NiCl adsorbed on a silicon-terminated NiSi2(111) slab precovered with 8.7 chlorine atoms per nm² (simulation cell of 1.15 nm² in the surface plane) was studied in rev-vdW-DF2 (remark: the surface itself rearranges; the layer rearranges into a higher form than its reference, and a lower one may exist), where its minimum adsorbate–surface Ni–Si distance equals 2.16 angstrom, its minimum Ni-Ni bond length between adsorbate and surface equals 2.44 angstrom, its minimum adsorbate–surface Cl–Si distance equals 2.17 angstrom and its Ni-Cl bond length of the adsorbed species equals 2.45 angstrom.
Within rev-vdW-DF2, Ni(CH2CHCH2)Cp adsorbed on Ni/Si-terminated NiSi(111) precovered with 1.9 (Cp) per nm² (1.54 nm² cell) is found to have a minimum adsorbate–surface Ni–Si distance of 2.31 angstrom, a minimum adsorbate–surface C–Si distance of 1.94 angstrom, a longest Ni-C bond length in the adsorbate of 2.25 angstrom and a longest carbon-carbon bond length in the adsorbate of 1.50 angstrom.